ωB97X-D3(BJ) run on gas-phase reaction between SiH(CH₃)₃ and OH yielding Si(CH₃)₃ and H₂O by abstraction finished: ΔS_rxn at 298 K and 1 bar = 11.0 J/(mol K), zero-point vibrational energy contribution to the heat of reaction = 9.2 kJ/mol
ωB97X-D3(BJ) (ωB97X-V for some structures) run on NiCl₂ + NH₃ → NiH(NH₂)Cl₂ (gas phase, oxidative addition) (remark: spin-contaminated; a species has a lower, rearranged form) finished: ΔS_rxn at 298 K and 1 bar = -130.0 J/(mol K), zero-point vibrational energy contribution to the heat of reaction = -5.7 kJ/mol
ωB97X-D3(BJ) run on gas-phase reaction RuO4 + Si(OH)(OSiH3)3 → RuO3(OSi(OSiH3)3)(OH), second reactant: a molecular model of a lone silanol; surface modeled: silica (remark: a species has a lower, rearranged form) finished: ΔS_rxn at 298 K and 1 bar = -187.0 J/(mol K), zero-point vibrational energy contribution to the heat of reaction = 8.1 kJ/mol
ωB97X-D3(BJ) run on insertion reaction TiBr₄ + SiCl₂ → Ti(SiBrCl₂)Br₃ in the gas phase finished: ΔS_rxn at 298 K and 1 bar = -159.8 J/(mol K), zero-point vibrational energy contribution to the heat of reaction = 5.1 kJ/mol
ωB97X-D3(BJ) run on the gas-phase ligand exchange NbI5 + Si2H6 → NbHI4 + SiH3SiH2I finished: ΔS_rxn at 298 K and 1 bar = 25.2 J/(mol K), zero-point vibrational energy contribution to the heat of reaction = 2.6 kJ/mol
ωB97X-D3(BJ) run on gas-phase reaction Al(CH3)3 + SiH3OH → Al(OSiH3)(CH3)2 + CH4, second reactant: a molecular model of a lone silanol, in its smallest model; surface modeled: silica finished: ΔS_rxn at 298 K and 1 bar = -8.6 J/(mol K), zero-point vibrational energy contribution to the heat of reaction = 3.5 kJ/mol
ωB97X-D3(BJ) run on gas-phase reaction MoCl5 + Si(OH)2(OSiH3)2 → Mo(OSi(OH)(OSiH3)2)Cl4 + HCl, second reactant: a molecular model of a geminal silanol; surface modeled: silica finished: ΔS_rxn at 298 K and 1 bar = -56.8 J/(mol K), zero-point vibrational energy contribution to the heat of reaction = -7.7 kJ/mol
ωB97X-D3(BJ) run on RuCl₄ + SiH₄ → Ru(SiH₃)Cl₃ + HCl (silylation, gas phase) (remark: a ground state's spin is unsure; a species has a lower, rearranged form) finished: ΔS_rxn at 298 K and 1 bar = 28.9 J/(mol K), zero-point vibrational energy contribution to the heat of reaction = -0.1 kJ/mol
ωB97X-D3(BJ) run on the gas-phase silylation Ti(CH3)Cl3 + Si2H6 → Ti(SiH3)(CH3)Cl2 + SiH3Cl finished: ΔS_rxn at 298 K and 1 bar = 23.8 J/(mol K), zero-point vibrational energy contribution to the heat of reaction = -2.2 kJ/mol
ωB97X-D3(BJ) run on gas-phase reaction MoO2Br2 + cyclo[NHSiH2NHSiH2] → MoO2(NHSiH2NHSiH2Br)Br, second reactant: a molecular model of a silazane ring of two Si; surface modeled: silicon nitride (remark: the new group bends back onto the metal, which a surface may not allow; a structure keeps a stray imaginary mode) finished: ΔS_rxn at 298 K and 1 bar = -167.1 J/(mol K), zero-point vibrational energy contribution to the heat of reaction = 7.8 kJ/mol
ωB97X-D3(BJ) run on gas-phase reaction MoOCl4 + Si(OOH)(OSiH3)3 → MoO(OOSi(OSiH3)3)Cl3 + HCl, second reactant: a molecular model of a hydroperoxide; surface modeled: silica (remark: the new group bends back onto the metal, which a surface may not allow) finished: ΔS_rxn at 298 K and 1 bar = -70.8 J/(mol K), zero-point vibrational energy contribution to the heat of reaction = -8.4 kJ/mol
ωB97X-D3(BJ) run on vapor-phase ligand metathesis of Co(CH₂CHCH₂)(CO)₃ with AlCl₃ giving CoCl(CO)₃ and Al(CH₂CHCH₂)Cl₂ finished: ΔS_rxn at 298 K and 1 bar = 62.4 J/(mol K), zero-point vibrational energy contribution to the heat of reaction = -11.7 kJ/mol
ωB97X-D3(BJ) run on formation of WOCl₃ and HCl from WOCl₄ and a free H atom via gas-phase abstraction finished: ΔS_rxn at 298 K and 1 bar = 68.9 J/(mol K), zero-point vibrational energy contribution to the heat of reaction = 12.2 kJ/mol
ωB97X-D3(BJ) run on vapor-phase ligand metathesis of GeCl₄ with AlI₃ giving GeCl₃I and AlClI₂ finished: ΔS_rxn at 298 K and 1 bar = 23.0 J/(mol K), zero-point vibrational energy contribution to the heat of reaction = -0.2 kJ/mol
ωB97X-D3(BJ) run on gas-phase protolysis Rh(C2H4)2Cp + CH3OH → Rh(C2H4)2(CH3O) + CpH finished: ΔS_rxn at 298 K and 1 bar = 13.5 J/(mol K), zero-point vibrational energy contribution to the heat of reaction = -8.0 kJ/mol
ωB97X-D3(BJ) run on vapor-phase ligand metathesis of NbF₅ with SiH₂I₂ giving NbF₄I and SiH₂FI finished: ΔS_rxn at 298 K and 1 bar = 14.8 J/(mol K), zero-point vibrational energy contribution to the heat of reaction = 1.1 kJ/mol